Relaxed structures from a DFT study of In on Hf's site near the interface of amorphous HfO2 on amorphous In2O3

They can include metastable forms and reference structures, such as a clean host or a free molecule. Learned potentials proposed many of the starting structures, and made any amorphous part.

A periodic cell (Hf39In53O158, charge +1), relaxed in r2SCAN:
250
Lattice="11 0 0 0 11 0 0 0 26.2338" pbc="T T T"
O 7.704 3.733 0.011
O 10.829 9.513 0
Hf 7.672 8.144 0.21
Hf 5.69 5.388 0.312
O 9.49 7.16 0.262
O 5.782 9.456 0.289
O 10.936 4.598 0.432
In 1.818 5.665 0.474
O 3.955 6.35 0.484
O 1.004 0.84 0.585
In 9.765 0.244 0.658
O 7.658 0.926 0.764
O 2.666 3.671 0.992
O 2.733 9.678 1.117
In 4.212 8.234 1.278
In 5.664 0.329 1.419
In 0.704 2.911 1.409
O 3.725 1.275 1.612
O 6.565 7.089 1.595
O 8.643 9.394 1.623
In 10.744 8.306 1.841
O 9.848 2.004 1.926
In 7.859 2.873 2.047
O 1.544 7.199 2.003
O 5.591 4.561 2.117
In 2.078 0.151 2.458
O 6.062 1.991 2.677
In 4.178 3.059 2.692
O 0.962 4.71 2.897
O 0.202 10.125 3.047
O 8.174 4.688 3.173
O 1.296 1.937 3.298
O 4.316 7.448 3.31
In 7.509 9.243 3.303
O 5.621 10.181 3.264
In 6.295 6.04 3.448
In 10.12 5.348 3.559
In 2.379 6.402 3.701
O 9.999 7.449 3.66
In 10.243 1.467 3.971
O 8.218 1.998 4.097
O 3.498 4.518 4.139
O 7.105 7.646 4.456
O 2.69 10.551 4.49
In 6.331 0.941 4.599
In 1.591 3.575 4.624
O 4.319 2.01 4.655
In 4.275 9.034 4.779
O 10.406 3.461 4.879
O 7.945 10.441 4.933
In 0.808 9.561 5.003
O 2.284 8.023 5.163
In 8.128 3.743 5.292
O 6.322 5.082 5.392
O 1.3 5.592 5.49
In 8.906 7.569 5.549
O 10.741 0.455 5.701
O 9.2 5.551 5.665
In 4.769 3.701 5.825
In 3.231 0.852 6.122
O 5.132 10.68 6.125
O 6.678 2.459 6.209
O 1.864 2.538 6.405
O 10.376 8.847 6.431
O 4.628 7.903 6.598
In 9.031 10.538 6.669
In 10.794 4.819 6.805
In 2.656 6.699 6.855
O 4.15 5.181 7.22
In 5.991 6.325 7.199
O 7.596 7.911 7.151
In 0.379 1.585 7.549
O 4.227 2.308 7.493
O 9.858 3.106 7.644
O 1.925 10.869 7.585
In 5.77 9.342 7.818
In 6.078 1.419 7.906
O 1.543 4.959 8.053
O 7.461 10.787 8.076
O 1.613 7.673 8.346
O 10.178 0.076 8.403
O 9.866 5.958 8.472
In 0.479 9.364 8.516
In 3.003 3.622 8.559
O 7.238 5.152 8.594
In 8.228 7.205 9.043
O 4.784 10.9 8.971
O 5.974 7.671 9.096
O 1.601 2.103 9.362
In 9.124 3.963 9.397
In 0.703 6.159 9.493
In 2.783 0.296 9.556
O 9.683 8.773 9.603
O 6.552 2.292 9.713
In 8.708 10.807 10.01
O 4.09 4.307 10.14
In 6.124 4.334 10.188
O 1.504 9.884 10.37
O 10.87 4.474 10.498
O 9.505 1.807 10.588
O 6.768 9.95 10.84
In 5.641 0.734 10.871
O 8.021 7.292 11.148
In 0.526 2.552 11.16
O 8.048 4.227 11.217
In 5.777 7.94 11.183
O 3.669 1.056 11.314
O 0.706 7.038 11.343
O 3.689 7.348 11.276
O 5.886 5.805 11.741
In 9.861 8.205 11.673
In 2.143 8.572 11.863
In 3.796 5.358 12.024
O 2.065 4.105 12.097
O 9.116 10.18 12.072
In 8.456 2.486 12.348
O 6.856 1.162 12.463
In 0.329 5.298 12.595
In 7.828 5.801 12.658
O 1.094 1.328 12.885
O 10.48 3.426 12.9
In 3.177 2.251 12.958
O 4.678 3.653 13.115
O 9.687 6.662 13.231
O 5.917 8.643 13.208
O 0.324 8.884 13.182
In 7.232 10.248 13.196
O 3.191 9.028 13.596
In 10.392 10.678 13.651
O 9.332 1.42 14.025
O 7.376 3.512 13.98
O 4.186 6.101 14.218
O 3.769 0.971 14.542
O 7.027 6.018 14.545
O 0.889 6.137 14.485
Hf 0.226 2.421 14.585
O 2.154 3.377 14.661
Hf 5.676 4.421 14.651
Hf 4.648 8.135 14.805
O 9.041 9.249 14.81
In 2.317 10.428 14.82
Hf 10.605 7.689 14.908
O 6.946 0.318 15.127
O 0.558 0.465 15.313
O 9.742 3.583 15.298
Hf 8.014 2.298 15.551
In 2.553 5.702 15.61
O 3.142 3.598 15.743
O 1.151 8.694 15.684
O 6.337 8.372 15.871
O 3.944 9.808 16.076
Hf 4.969 0.689 16.166
O 5.959 2.698 16.153
O 9.5 6.409 16.247
O 5.691 5.362 16.521
Hf 7.362 6.785 16.458
O 3.48 7.32 16.469
Hf 8.15 10.108 16.547
O 9.069 0.96 16.645
O 0.562 2.598 16.729
Hf 10.145 4.569 16.944
O 8.185 3.625 17.209
O 10.173 9.8 17.246
O 1.32 5.049 17.281
Hf 2.231 8.568 17.416
Hf 10.982 0.679 17.514
O 6.257 10.718 17.452
O 3.649 1.306 17.606
Hf 2.41 3.042 17.749
O 8.088 8.352 17.678
O 1.677 10.502 17.775
Hf 6.287 4.101 17.919
O 0.635 7.546 18.17
O 7.312 5.843 18.294
O 4.266 3.747 18.363
O 10.446 4.46 18.922
Hf 9.927 8.639 18.902
O 8.36 10.397 18.93
O 1.408 1.655 18.976
O 9.991 1.565 19.122
O 3.132 9.07 19.238
Hf 6.476 9.752 19.169
Hf 2.901 0.18 19.372
Hf 1.068 5.854 19.4
O 5.786 7.933 19.426
O 3.032 6.26 19.549
O 2.014 3.918 19.608
O 4.916 10.834 19.867
O 6.099 4.405 20.049
O 8.965 7.239 19.973
Hf 0.109 2.961 20.178
Hf 7.074 6.419 20.212
O 10.486 9.974 20.294
Hf 4.051 3.79 20.425
Hf 8.844 0.625 20.498
Hf 3.952 7.648 20.494
O 7.147 1.842 20.619
O 0.409 7.475 20.638
O 3.667 1.82 20.661
O 7.056 10.306 21.133
O 0.217 4.955 21.229
O 1.92 10.8 21.212
O 8.347 5.177 21.332
O 9.489 2.539 21.412
Hf 5.532 0.874 21.518
O 5.391 6.597 21.468
Hf 0.807 9.141 21.739
Hf 7.388 3.529 21.863
Hf 9.818 6.573 21.863
O 1.018 2.495 22.013
O 3.123 4.714 21.95
O 7.714 7.651 22.047
O 2.733 8.1 22.019
O 5.301 2.908 22.163
O 9.251 0.154 22.431
O 9.964 8.562 22.648
O 4.209 0.009 22.737
Hf 2.381 1.1 22.848
Hf 7.968 9.585 22.923
Hf 1.259 4.47 23.024
O 6.401 4.819 23.229
O 0.637 6.516 23.196
Hf 10.155 1.826 23.335
Hf 6.372 6.843 23.358
O 6.743 0.359 23.612
O 8.139 2.829 23.572
Hf 4.381 4.407 23.587
O 6.075 8.873 23.657
O 0.74 0.626 23.849
O 2.924 2.846 23.822
O 1.128 9.084 23.814
O 9.217 6.303 23.912
O 4.456 6.465 23.885
O 10.705 3.692 24.033
Hf 2.565 7.34 23.982
O 2.439 5.247 24.516
Hf 4.968 10.346 24.541
Hf 10.435 7.901 24.677
O 8.544 9.04 24.812
O 3.073 0.448 24.869
O 3.484 8.921 24.941
O 9.3 1.194 25.082
Hf 7.348 1.792 25.121
In 9.348 4.789 25.356
O 6.85 6.594 25.36
O 4.945 3.858 25.471
O 5.409 1.133 25.634
O 1.245 7.405 25.607
Hf 1.729 10.105 25.569
In 3.495 2.254 25.879

A periodic cell (Hf39In53O158, net moment 1 μB), relaxed in r2SCAN:
250
Lattice="11 0 0 0 11 0 0 0 26.2338" pbc="T T T"
O 7.724 3.708 -0.001
O 10.85 9.517 -0.002
Hf 7.691 8.143 0.205
Hf 5.676 5.409 0.308
O 9.506 7.179 0.279
O 5.791 9.464 0.289
O 10.934 4.592 0.414
In 1.815 5.663 0.472
O 3.948 6.364 0.493
O 1.014 0.85 0.572
In 9.777 0.241 0.653
O 7.67 0.923 0.756
O 2.67 3.673 0.984
O 2.739 9.685 1.11
In 4.223 8.248 1.286
In 5.672 0.338 1.409
In 0.705 2.913 1.399
O 3.731 1.28 1.602
O 6.554 7.108 1.595
O 8.644 9.402 1.625
In 10.744 8.311 1.841
O 9.851 2.003 1.921
In 7.862 2.875 2.041
O 1.541 7.204 2.001
O 5.59 4.567 2.107
In 2.079 0.156 2.449
O 6.062 1.996 2.671
In 4.176 3.064 2.683
O 0.955 4.713 2.882
O 0.2 10.134 3.039
O 8.169 4.69 3.163
O 1.297 1.941 3.289
O 4.309 7.458 3.315
In 7.495 9.247 3.295
O 5.608 10.186 3.256
In 6.301 6.039 3.443
In 10.115 5.352 3.556
In 2.373 6.411 3.699
O 9.999 7.454 3.66
In 10.239 1.474 3.964
O 8.211 2.005 4.096
O 3.491 4.524 4.127
O 7.104 7.647 4.448
O 2.676 10.56 4.488
In 6.318 0.947 4.601
O 4.308 2.016 4.648
In 1.583 3.582 4.615
In 4.26 9.044 4.781
O 10.402 3.464 4.864
O 7.925 10.448 4.925
In 0.793 9.571 5.002
O 2.267 8.031 5.159
In 8.124 3.739 5.303
O 6.317 5.084 5.388
O 1.286 5.596 5.478
O 9.192 5.55 5.648
In 8.898 7.568 5.55
O 10.72 0.457 5.692
In 4.758 3.71 5.82
In 3.212 0.86 6.127
O 5.108 10.688 6.123
O 6.663 2.458 6.212
O 1.839 2.54 6.394
O 10.358 8.856 6.423
O 4.609 7.918 6.597
In 9.005 10.537 6.666
In 10.78 4.827 6.805
In 2.635 6.71 6.855
O 7.582 7.913 7.143
O 4.132 5.196 7.199
In 5.973 6.337 7.198
In 0.35 1.59 7.54
O 4.205 2.327 7.483
O 9.819 3.113 7.617
O 1.899 10.881 7.589
In 5.735 9.358 7.835
In 6.048 1.431 7.92
O 1.528 4.97 8.044
O 7.426 10.796 8.06
O 1.583 7.679 8.338
O 10.146 0.085 8.395
O 9.848 5.976 8.441
In 0.454 9.374 8.526
In 2.977 3.628 8.563
O 7.224 5.146 8.582
In 8.212 7.209 9.038
O 4.738 10.922 8.975
O 5.949 7.67 9.079
O 1.56 2.118 9.345
In 9.076 3.952 9.391
In 0.674 6.161 9.491
In 2.743 0.319 9.583
O 9.654 8.783 9.594
O 6.509 2.295 9.728
In 8.661 10.819 10.007
O 4.077 4.349 10.105
In 6.104 4.345 10.188
O 1.476 9.889 10.373
O 10.812 4.482 10.465
O 9.444 1.828 10.563
O 6.724 9.961 10.798
In 5.584 0.744 10.905
In 0.472 2.568 11.142
O 7.995 7.296 11.135
O 8.006 4.241 11.231
In 5.753 7.966 11.172
O 3.615 1.119 11.335
O 0.665 7.046 11.334
O 3.662 7.374 11.251
O 5.86 5.839 11.698
In 9.827 8.206 11.674
In 2.111 8.569 11.875
O 2.027 4.154 11.977
In 3.785 5.38 12.007
O 9.096 10.185 12.048
In 8.405 2.502 12.364
O 6.84 1.135 12.46
In 0.29 5.301 12.598
In 7.763 5.822 12.679
O 1.016 1.301 12.838
O 10.421 3.435 12.865
In 3.089 2.322 13.014
O 4.645 3.668 13.099
O 9.636 6.68 13.233
O 5.93 8.637 13.203
O 0.305 8.908 13.167
In 7.25 10.241 13.227
O 3.194 9.04 13.584
In 10.422 10.738 13.578
O 9.283 1.415 14.008
O 7.286 3.464 14.02
O 4.204 6.102 14.16
O 0.895 6.241 14.404
O 1.917 3.536 14.49
O 3.74 1.005 14.562
Hf 0.214 2.453 14.573
O 6.981 5.966 14.573
Hf 5.574 4.37 14.728
Hf 4.636 8.1 14.796
O 9.025 9.278 14.785
In 2.321 10.427 14.826
Hf 10.595 7.724 14.905
O 6.938 0.305 15.132
O 0.572 0.486 15.297
O 9.723 3.606 15.283
In 2.523 5.571 15.478
Hf 8.022 2.302 15.565
O 1.138 8.727 15.686
O 6.315 8.322 15.88
O 3.596 3.79 15.953
O 3.939 9.785 16.077
Hf 4.985 0.677 16.157
O 9.519 6.407 16.24
O 6.018 2.639 16.25
O 3.417 7.256 16.376
Hf 7.369 6.757 16.466
Hf 8.169 10.113 16.541
O 9.088 0.954 16.642
O 5.746 5.347 16.597
O 0.566 2.619 16.729
Hf 10.175 4.557 16.943
O 8.241 3.606 17.248
O 10.182 9.8 17.235
O 1.329 5.045 17.254
Hf 2.26 8.532 17.382
O 6.259 10.687 17.442
Hf 0.027 0.686 17.483
O 3.664 1.289 17.59
Hf 2.506 3.098 17.669
O 8.099 8.352 17.678
O 1.682 10.476 17.777
Hf 6.355 4.073 17.967
O 0.647 7.541 18.162
O 7.383 5.828 18.33
O 4.365 3.651 18.461
O 1.461 1.669 18.942
O 10.477 4.455 18.926
Hf 9.944 8.635 18.881
O 8.369 10.406 18.922
O 10.039 1.542 19.116
O 3.18 9.069 19.203
Hf 6.495 9.742 19.157
Hf 2.922 0.18 19.338
Hf 1.099 5.847 19.375
O 5.817 7.918 19.423
O 3.054 6.287 19.509
O 2.073 3.922 19.569
O 4.948 10.845 19.862
O 8.997 7.244 19.987
Hf 0.169 2.946 20.142
O 6.152 4.41 20.108
Hf 7.106 6.419 20.227
O 10.486 9.956 20.299
Hf 8.883 0.615 20.486
Hf 4.089 3.735 20.46
Hf 3.972 7.654 20.476
O 7.176 1.829 20.62
O 0.447 7.466 20.637
O 3.658 1.781 20.735
O 7.08 10.284 21.135
O 0.267 4.948 21.218
O 1.934 10.78 21.192
O 8.395 5.172 21.346
O 9.532 2.525 21.396
Hf 5.573 0.844 21.532
O 5.41 6.621 21.483
Hf 0.827 9.133 21.731
Hf 7.422 3.524 21.85
O 3.159 4.723 21.95
Hf 9.86 6.563 21.854
O 1.056 2.49 21.995
O 2.76 8.093 22.018
O 7.743 7.641 22.059
O 5.338 2.883 22.178
O 9.272 0.146 22.429
O 9.988 8.552 22.653
O 4.233 10.966 22.732
Hf 2.425 1.089 22.808
Hf 7.997 9.573 22.915
Hf 1.293 4.459 23.008
O 6.423 4.815 23.222
O 0.664 6.506 23.192
Hf 10.191 1.812 23.315
Hf 6.392 6.84 23.358
O 6.759 0.359 23.596
O 8.178 2.838 23.573
Hf 4.406 4.403 23.59
O 6.108 8.867 23.675
O 0.776 0.614 23.819
O 2.953 2.838 23.807
O 1.147 9.071 23.812
O 9.248 6.293 23.92
O 4.483 6.458 23.913
O 10.744 3.673 24.021
Hf 2.584 7.332 23.977
O 2.46 5.238 24.514
Hf 4.987 10.338 24.543
Hf 10.453 7.891 24.679
O 8.566 9.04 24.815
O 3.097 0.447 24.858
O 3.498 8.918 24.941
O 9.325 1.183 25.07
Hf 7.375 1.784 25.108
In 9.357 4.741 25.313
O 6.875 6.584 25.366
O 4.954 3.863 25.479
Hf 1.744 10.111 25.549
O 5.428 1.137 25.623
O 1.26 7.395 25.602
In 3.503 2.254 25.867

A periodic cell (Hf39In53O158, charge -1), relaxed in r2SCAN:
250
Lattice="11 0 0 0 11 0 0 0 26.2338" pbc="T T T"
O 10.867 9.521 0.005
Hf 7.703 8.156 0.199
Hf 5.647 5.439 0.305
O 9.512 7.191 0.288
O 5.807 9.482 0.285
O 10.937 4.594 0.41
In 1.811 5.675 0.482
O 3.932 6.394 0.516
In 9.791 0.244 0.645
O 1.028 0.851 0.572
O 7.684 0.922 0.754
O 2.678 3.679 0.983
O 2.761 9.679 1.118
In 4.272 8.267 1.329
In 5.684 0.351 1.405
In 0.713 2.916 1.398
O 3.738 1.284 1.6
O 6.527 7.156 1.611
O 8.646 9.405 1.633
O 9.859 2.003 1.916
In 10.734 8.318 1.853
In 7.871 2.874 2.038
O 1.517 7.201 2.02
O 5.588 4.582 2.097
In 2.088 0.152 2.45
O 6.066 2.005 2.671
In 4.178 3.069 2.682
O 0.956 4.708 2.878
O 0.201 10.138 3.045
O 8.17 4.69 3.152
O 5.598 10.177 3.24
O 1.304 1.937 3.284
O 4.299 7.458 3.343
In 7.48 9.226 3.292
In 6.326 6.021 3.446
In 10.115 5.346 3.556
In 2.37 6.413 3.71
O 9.978 7.449 3.663
In 10.242 1.464 3.954
O 8.211 1.998 4.096
O 3.489 4.521 4.126
O 7.095 7.635 4.46
O 2.672 10.556 4.49
In 6.31 0.94 4.602
O 4.304 2.011 4.646
In 1.581 3.577 4.614
O 10.402 3.455 4.844
In 4.251 9.041 4.806
O 7.909 10.438 4.916
In 0.789 9.573 5.014
O 2.256 8.029 5.179
In 8.138 3.711 5.334
O 6.327 5.063 5.391
O 1.279 5.59 5.476
O 9.192 5.535 5.635
In 8.893 7.551 5.562
O 10.698 0.445 5.685
In 4.755 3.703 5.822
In 3.202 0.852 6.135
O 5.096 10.682 6.124
O 6.655 2.437 6.218
O 1.818 2.518 6.382
O 10.348 8.847 6.421
O 4.6 7.919 6.617
In 8.983 10.52 6.662
In 10.774 4.826 6.812
In 2.625 6.7 6.873
O 4.128 5.195 7.183
In 5.966 6.329 7.2
O 7.577 7.9 7.15
In 0.324 1.572 7.527
O 4.187 2.327 7.479
O 9.774 3.1 7.565
O 1.878 10.861 7.582
In 6.022 1.417 7.928
In 5.72 9.345 7.872
O 1.525 4.955 8.04
O 7.401 10.783 8.047
O 10.124 0.065 8.387
O 9.854 5.995 8.408
O 1.566 7.655 8.355
In 0.433 9.349 8.534
In 2.957 3.607 8.587
O 7.229 5.117 8.567
In 8.212 7.186 9.046
O 4.696 10.915 8.97
O 5.944 7.632 9.083
O 1.524 2.099 9.323
In 9.025 3.903 9.367
In 0.661 6.12 9.511
In 2.704 0.307 9.599
O 9.636 8.769 9.604
O 6.469 2.277 9.737
In 8.628 10.791 10.009
O 4.088 4.388 10.064
In 6.097 4.343 10.187
O 10.749 4.442 10.4
O 1.456 9.863 10.379
O 9.384 1.804 10.531
O 6.688 9.942 10.739
In 5.539 0.72 10.918
In 0.414 2.565 11.112
O 7.988 7.261 11.142
O 7.969 4.222 11.224
O 3.656 7.377 11.247
In 5.755 7.95 11.184
O 3.575 1.15 11.333
O 0.645 7.01 11.349
O 5.851 5.831 11.704
In 9.814 8.172 11.69
O 2.006 4.179 11.809
In 2.089 8.54 11.892
In 3.775 5.378 11.989
O 9.069 10.157 12.049
In 8.347 2.486 12.359
O 6.811 1.089 12.456
In 0.325 5.248 12.653
In 7.753 5.782 12.707
O 0.961 1.297 12.793
O 10.323 3.434 12.807
In 2.996 2.373 13.027
O 4.576 3.682 13.121
O 5.931 8.638 13.206
O 0.29 8.916 13.16
O 9.628 6.656 13.253
In 7.262 10.225 13.269
O 3.193 9.045 13.579
In 10.419 10.753 13.555
O 9.235 1.402 13.991
O 7.215 3.441 14.026
O 4.21 6.107 14.15
O 1.683 3.648 14.333
O 0.945 6.33 14.357
Hf 0.164 2.475 14.542
O 3.707 1.043 14.566
O 6.972 5.946 14.596
Hf 5.498 4.362 14.789
Hf 4.629 8.084 14.803
O 9.018 9.29 14.792
In 2.32 10.434 14.819
Hf 10.598 7.729 14.905
O 6.931 0.305 15.141
O 0.579 0.505 15.278
O 9.68 3.631 15.267
In 2.506 5.501 15.429
Hf 8.011 2.319 15.568
O 1.127 8.754 15.694
O 6.305 8.299 15.893
O 3.672 3.865 16.014
Hf 4.991 0.68 16.138
O 3.939 9.788 16.069
O 9.553 6.404 16.242
O 6.034 2.622 16.294
O 3.388 7.241 16.345
Hf 7.39 6.751 16.472
O 9.104 0.971 16.63
O 5.801 5.361 16.647
Hf 8.186 10.135 16.553
O 0.573 2.657 16.716
Hf 10.213 4.537 16.943
O 10.193 9.832 17.25
O 8.266 3.591 17.276
O 1.318 5.085 17.252
Hf 2.275 8.533 17.365
O 6.254 10.681 17.438
Hf 0.061 0.72 17.462
O 3.677 1.292 17.573
Hf 2.625 3.146 17.593
O 8.121 8.365 17.682
O 1.696 10.484 17.771
Hf 6.401 4.074 17.998
O 0.659 7.566 18.174
O 7.441 5.832 18.359
O 4.442 3.585 18.526
O 1.484 1.675 18.938
O 10.494 4.458 18.935
Hf 9.961 8.647 18.875
O 8.364 10.434 18.918
O 10.062 1.546 19.109
O 3.204 9.081 19.193
Hf 6.498 9.755 19.155
Hf 2.926 0.197 19.323
Hf 1.122 5.849 19.359
O 5.836 7.923 19.43
O 2.116 3.94 19.549
O 3.075 6.306 19.499
O 4.961 10.872 19.861
O 9.024 7.261 20.003
Hf 0.215 2.946 20.118
O 6.181 4.438 20.147
Hf 7.129 6.435 20.238
O 10.485 9.96 20.31
Hf 8.907 0.625 20.477
Hf 4.102 3.723 20.481
Hf 3.986 7.669 20.473
O 7.193 1.837 20.625
O 0.476 7.472 20.648
O 3.655 1.777 20.778
O 7.088 10.285 21.14
O 0.301 4.957 21.218
O 1.947 10.777 21.189
O 9.561 2.528 21.387
O 8.424 5.183 21.361
Hf 5.592 0.846 21.539
O 5.423 6.651 21.505
Hf 0.84 9.14 21.734
Hf 7.443 3.534 21.844
Hf 9.889 6.568 21.852
O 1.08 2.5 21.992
O 3.179 4.745 21.965
O 2.779 8.095 22.027
O 7.762 7.651 22.07
O 5.358 2.884 22.191
O 9.281 0.154 22.429
O 10.004 8.559 22.663
O 4.252 10.959 22.734
Hf 2.448 1.091 22.795
Hf 8.014 9.58 22.912
Hf 1.312 4.464 23.004
O 6.441 4.819 23.23
O 0.676 6.509 23.206
Hf 10.214 1.817 23.3
Hf 6.413 6.843 23.364
O 6.773 0.364 23.595
O 8.2 2.846 23.571
Hf 4.425 4.408 23.596
O 6.133 8.869 23.696
O 0.794 0.615 23.802
O 2.975 2.84 23.808
O 1.163 9.071 23.818
O 9.259 6.301 23.929
O 10.764 3.674 24.019
O 4.509 6.457 23.952
Hf 2.603 7.333 23.982
O 2.472 5.242 24.522
Hf 5.003 10.343 24.547
Hf 10.468 7.894 24.683
O 8.584 9.053 24.822
O 3.109 0.448 24.861
O 3.515 8.924 24.936
O 9.345 1.186 25.064
Hf 7.397 1.786 25.103
In 9.365 4.728 25.298
O 6.889 6.583 25.386
O 4.958 3.877 25.492
O 5.442 1.152 25.619
O 1.276 7.407 25.608
Hf 1.766 10.103 25.553
In 3.51 2.258 25.866
O 7.748 3.689 26.227

A periodic cell (Hf39In53O158, charge +1), relaxed in HSE06:
250
Lattice="11 0 0 0 11 0 0 0 26.2338" pbc="T T T"
O 10.87 9.515 0.011
Hf 7.716 8.139 0.216
Hf 5.597 5.488 0.303
O 9.516 7.199 0.312
O 5.786 9.493 0.298
O 10.957 4.551 0.383
In 1.793 5.647 0.473
O 3.885 6.428 0.494
O 1.011 0.86 0.594
In 9.803 0.241 0.662
O 7.695 0.902 0.765
O 2.669 3.671 0.997
O 2.726 9.691 1.127
In 4.231 8.294 1.293
In 5.679 0.374 1.4
In 0.704 2.908 1.421
O 3.735 1.297 1.611
O 6.482 7.153 1.575
O 8.638 9.393 1.656
In 10.737 8.31 1.859
O 9.855 1.988 1.954
In 7.884 2.878 2.023
O 1.486 7.153 2.015
O 5.548 4.633 2.1
In 2.065 0.169 2.45
O 6.063 2.046 2.646
In 4.171 3.102 2.671
O 0.893 4.681 2.903
O 0.22 10.102 3.044
O 8.159 4.713 3.164
O 1.273 1.939 3.323
O 4.275 7.513 3.325
In 7.481 9.321 3.314
O 5.602 10.242 3.26
In 6.263 6.101 3.422
In 10.098 5.371 3.59
In 2.345 6.433 3.709
O 10.017 7.449 3.704
In 10.216 1.536 4.006
O 8.191 2.053 4.099
O 3.441 4.555 4.126
O 7.133 7.678 4.409
O 2.649 10.579 4.513
In 6.287 1.008 4.58
O 4.287 2.077 4.644
In 1.555 3.599 4.623
In 4.215 9.086 4.778
O 10.369 3.494 4.933
O 7.878 10.508 4.949
In 0.761 9.582 5.002
In 8.041 3.813 5.241
O 2.231 8.041 5.17
O 6.246 5.151 5.364
O 1.247 5.601 5.503
In 8.88 7.579 5.552
O 10.684 0.481 5.707
O 9.146 5.563 5.714
In 4.703 3.774 5.818
In 3.183 0.907 6.114
O 5.078 10.762 6.118
O 6.617 2.533 6.183
O 1.799 2.553 6.403
O 10.314 8.892 6.423
O 4.59 7.982 6.583
In 8.98 10.573 6.667
In 10.737 4.801 6.826
In 2.576 6.73 6.854
O 4.088 5.254 7.226
In 5.927 6.398 7.173
O 7.562 7.915 7.15
O 4.168 2.401 7.48
In 0.339 1.592 7.567
O 1.87 10.911 7.6
O 9.862 3.126 7.758
In 5.712 9.42 7.797
In 6.013 1.478 7.858
O 1.48 4.986 8.071
O 7.399 10.852 8.051
O 1.494 7.684 8.321
O 10.115 0.098 8.418
In 0.407 9.394 8.54
In 2.921 3.644 8.584
O 7.105 5.231 8.595
O 9.777 5.924 8.572
O 4.715 10.974 8.93
In 8.141 7.224 9.056
O 5.894 7.773 9.076
O 1.54 2.111 9.408
In 9.094 3.998 9.479
In 0.64 6.181 9.507
In 2.721 0.307 9.569
O 9.6 8.809 9.626
O 6.432 2.377 9.665
In 8.634 10.818 10.014
In 5.997 4.388 10.149
O 3.915 4.301 10.251
O 1.464 9.879 10.363
O 9.364 1.833 10.636
O 10.933 4.443 10.559
In 5.601 0.797 10.804
O 6.708 10.025 10.792
O 7.918 7.328 11.145
In 5.664 8 11.134
In 0.349 2.475 11.179
O 7.945 4.288 11.235
O 3.647 1.027 11.309
O 0.559 7.051 11.344
O 3.57 7.359 11.277
O 5.797 5.868 11.644
In 9.731 8.244 11.703
In 2.02 8.568 11.892
In 3.794 5.423 12.116
O 8.994 10.209 12.116
In 8.303 2.567 12.415
O 6.729 1.213 12.46
O 1.908 4.252 12.584
In 0.037 5.39 12.635
In 7.626 5.88 12.705
O 1.122 1.462 12.819
O 10.283 3.511 12.942
In 3.231 2.108 13.015
O 4.602 3.637 13.11
O 5.854 8.66 13.142
O 0.216 8.896 13.177
In 7.093 10.298 13.164
O 9.501 6.729 13.264
O 3.131 9.055 13.564
In 10.214 10.632 13.753
O 9.317 1.49 14.004
O 1.867 3.755 13.958
O 7.28 3.48 14.122
O 4.14 6.099 14.154
O 0.818 6.207 14.45
O 3.726 0.929 14.608
Hf 0.166 2.479 14.554
O 6.838 5.983 14.587
Hf 5.445 4.312 14.83
Hf 4.566 8.109 14.767
O 9.014 9.218 14.873
In 2.268 10.393 14.854
Hf 10.569 7.694 14.964
O 6.999 0.292 15.123
O 0.508 0.427 15.169
In 2.489 5.558 15.513
Hf 7.982 2.216 15.584
O 9.77 3.554 15.638
O 1.129 8.704 15.689
O 6.249 8.391 15.824
O 3.648 3.839 15.915
O 3.898 9.749 16.074
Hf 4.984 0.616 16.215
O 5.955 2.592 16.221
O 9.341 6.459 16.202
O 3.426 7.255 16.339
Hf 7.248 6.836 16.441
O 1.029 2.398 16.466
O 9.185 0.914 16.583
Hf 8.219 10.116 16.6
O 5.773 5.374 16.7
Hf 9.468 4.674 17.255
O 10.227 9.786 17.279
Hf 0.128 0.707 17.442
O 8.06 3.243 17.434
O 1.678 5.03 17.393
Hf 2.288 8.517 17.375
O 6.301 10.669 17.455
O 3.765 1.193 17.646
Hf 2.597 3.152 17.591
O 8.043 8.358 17.717
O 1.717 10.457 17.76
Hf 6.282 4.009 18.004
O 0.676 7.487 18.125
O 7.723 5.618 18.234
O 4.425 3.495 18.538
O 10.598 4.405 18.814
O 1.514 1.661 18.911
Hf 10.024 8.616 18.913
O 8.396 10.422 18.901
O 10.107 1.525 19.074
O 3.2 9.033 19.188
Hf 6.552 9.685 19.154
Hf 2.965 0.162 19.342
Hf 1.22 5.795 19.33
O 5.881 7.823 19.343
O 2.142 3.871 19.63
O 3.148 6.257 19.577
O 4.983 10.741 19.907
O 9.04 7.208 19.96
Hf 0.259 2.905 20.131
O 6.174 4.463 20.077
Hf 7.174 6.393 20.213
O 10.513 9.941 20.317
Hf 8.94 0.607 20.465
Hf 4.096 3.674 20.501
Hf 4.032 7.66 20.492
O 7.212 1.806 20.641
O 0.469 7.469 20.596
O 3.694 1.709 20.776
O 7.142 10.238 21.116
O 0.302 4.916 21.17
O 1.961 10.745 21.204
O 8.439 5.138 21.327
O 9.604 2.474 21.37
Hf 5.627 0.789 21.548
O 5.49 6.655 21.486
Hf 0.871 9.1 21.745
Hf 9.917 6.537 21.841
Hf 7.45 3.502 21.86
O 1.11 2.461 21.991
O 3.207 4.71 21.978
O 7.801 7.59 22.044
O 2.798 8.069 22.028
O 5.376 2.867 22.158
O 9.301 0.122 22.419
O 10.022 8.519 22.658
O 4.267 10.943 22.749
Hf 2.479 1.065 22.807
Hf 8.039 9.549 22.904
Hf 1.331 4.445 22.985
O 0.712 6.482 23.143
O 6.454 4.795 23.213
Hf 10.237 1.771 23.303
Hf 6.437 6.823 23.365
O 6.782 0.332 23.571
O 8.222 2.801 23.554
Hf 4.439 4.384 23.608
O 6.148 8.847 23.67
O 0.826 0.584 23.821
O 3.004 2.814 23.815
O 1.167 9.036 23.828
O 9.306 6.258 23.932
O 4.531 6.432 23.948
O 10.783 3.638 23.987
Hf 2.609 7.309 23.993
O 2.484 5.218 24.503
Hf 5.018 10.318 24.555
Hf 10.467 7.875 24.691
O 8.581 9.007 24.812
O 3.135 0.443 24.882
O 3.506 8.916 24.949
O 9.363 1.14 25.061
Hf 7.426 1.755 25.11
In 9.401 4.67 25.272
O 6.899 6.569 25.384
O 4.964 3.882 25.512
Hf 1.758 10.119 25.543
O 5.466 1.141 25.61
O 1.254 7.344 25.588
In 3.528 2.257 25.875
O 7.819 3.621 26.21
